## cubic molybdenum [Im-3m], cleavage fracture on a (100) plane decorated with Cr_Mo substitutional defects, 2.52 Cr atoms/nm² (1 per 4 primitive surface cells), charge-neutral supercell, cleaved between atomic layers 1.58 Å apart
RPBE on rescaled r2SCAN geometries results
remark: the same calculation in r2SCAN missed its lab check; may be of another magnetic state
change in relaxed work of separation per Cr atom (bulk-to-surface segregation energy, negative if embrittling): -0.49 eV
relaxed (W_sep − W_sep,pure)/W_sep,pure: -3.3 %